Calculated properties

1. K2MoO6P (space group Fmm2): r²SCAN+U mean electron mass 8.20 electron masses
2. O7Si2Y2 (space group Pnma): r2SCAN mean electron mass 0.49 electron masses
3. HgIn2S3Te (space group P1): r²SCAN+rVV10 mean electron mass 0.17 electron masses
4. lithium silver strontium chloride (LiAgSrCl4) (space group Imma): r²SCAN+rVV10 mean electron mass 0.50 electron masses
5. bismuth magnesium hafnium oxide (Bi2MgHfO6) (space group P21/c): r2SCAN mean electron mass 0.71 electron masses
6. ordered GaTe0.25Se0.75 (space group P63mc): r²SCAN+rVV10 mean electron mass 0.16 electron masses
7. LaO6SbSr2 (space group Fm-3m): r2SCAN mean electron mass 0.39 electron masses
8. potassium silver plutonium selenide (KAgPuSe3) (space group Cmcm): r²SCAN+rVV10 mean electron mass 8.50 electron masses
9. cerium copper tin sulfide (Ce3CuSnS7) (space group P63): r2SCAN mean electron mass 13.00 electron masses
10. C16H15N5O (space group P-1): r²SCAN+rVV10 mean electron mass 19.00 electron masses
11. cadmium chromium oxide (CdCrO3) (space group P-1): r²SCAN+U mean electron mass 3.20 electron masses
12. K2Pb2S2Te (space group C2/m): r²SCAN+rVV10 mean electron mass 0.51 electron masses
13. ordered Cs0.5K0.5MgAs (space group P4mm): r²SCAN+rVV10 mean electron mass 0.20 electron masses
14. rubidium thallium copper bromide (RbTlCuBr4) (space group P-1): r²SCAN+rVV10 mean electron mass 2.70 electron masses
15. CsCl3 (space group R-3m): r²SCAN+rVV10 mean electron mass 1.20 electron masses
16. NdSb2Se6Tl3 (space group C2/m): r²SCAN+rVV10 mean electron mass 0.20 electron masses
17. AsCaPSrZn (space group Cmc21): r2SCAN mean electron mass 0.36 electron masses
18. C21H30AgF6Sb (space group R3): r²SCAN+rVV10 mean electron mass 3.50 electron masses
19. C20H39N5O7 (space group P1): r²SCAN+rVV10 mean electron mass 35.00 electron masses
20. Rb6H4Se (space group Cmcm): r²SCAN+rVV10 mean electron mass 1.30 electron masses
21. C14H14O5 (space group P-1): r²SCAN+rVV10 mean electron mass 4.30 electron masses
22. MgC2O4·2H2O (space group Fddd): r²SCAN+rVV10 mean electron mass 5.10 electron masses
23. CsPCl4 (space group C2/m): r²SCAN+rVV10 mean electron mass 1.90 electron masses
24. silver indium fluoride (Ag6InF12) (space group R-3): r2SCAN mean electron mass 8.00 electron masses